Simulation summary

FeCoB2 (space group P21/m) | r2SCAN meta-GGA | magnetic moment per atom: 0.00 Bohr magnetons per atom
AgCu$_2$SbTe$_4$ (space group No. 121) | r2SCAN+rVV10 | magnetic moment per atom: 0.00 Bohr magnetons per atom
TlLaF4 (space group P4/mmm) | HSE06 hybrid DFT | magnetic moment per atom: 0.00 Bohr magnetons per atom
ilmenite-type magnesium metastannate (space group No. 148) | PBE0 | magnetic moment per atom: 0.00 Bohr magnetons per atom
BaMg2S3 (space group C2/m) | HSE06 hybrid DFT | magnetic moment per atom: 0.00 Bohr magnetons per atom
Cs$_3$Bi$_4$ intermetallic (space group No. 71) | r2SCAN+rVV10 | magnetic moment per atom: 0.00 Bohr magnetons per atom
silver zinc indium selenide (AgZnInSe$_3$) (space group No. 122) | r2SCAN+rVV10 | magnetic moment per atom: 0.00 Bohr magnetons per atom
chromium niobium oxide (CrNbO$_5$) (space group No. 85) | r2SCAN+U+rVV10 | magnetic moment per atom: 0.14 Bohr magnetons per atom
mercury zinc telluride (Hg$_2$ZnTe$_3$) (space group No. 9) | HSE06 hybrid DFT | magnetic moment per atom: 0.00 Bohr magnetons per atom
cobalt lead germanide (CoPbGe) (space group No. 216) | GGA-PBEsol | magnetic moment per atom: 0.00 Bohr magnetons per atom
copper germanide (Cu$_2$Ge) (space group No. 62) | r2SCAN meta-GGA | magnetic moment per atom: 0.00 Bohr magnetons per atom
Sr2GeTe2S2 (space group P21/m) | r2SCAN+rVV10 | magnetic moment per atom: 0.00 Bohr magnetons per atom